Computed values

At the HSE06 hybrid DFT level, Zn<sub>3</sub>CdSeS<sub>2</sub>Te (Imm2) shows a mixing energy relative to CdZn<sub>3</sub>Se<sub>3</sub>Te and CdZn<sub>3</sub>S<sub>3</sub>Te in the Imm2 structure of 0.700 meV/atom.